DFT results

Bi2Mo3O12 (P21/c) / RPBE (remark: it relaxed far from the starting structure) / formation energy: -1.68 eV atom⁻¹
GdScS3 (Pnma) / DFT (r2SCAN) / formation energy: -2.29 eV atom⁻¹
Mn3Ta2O8 (I41/a) / r2SCAN+rVV10 / formation energy: -2.62 eV atom⁻¹
CsGeI3 (cesium germanium iodide) (R3m) / BEEF-vdW / formation energy: -0.89 eV atom⁻¹